Simulation summary

Task: estimate the HSE06 result for CaMgO8Ti4 in Amm2 (remark: doubtful).
Answer: calculated minimum direct energy gap 0.975 eV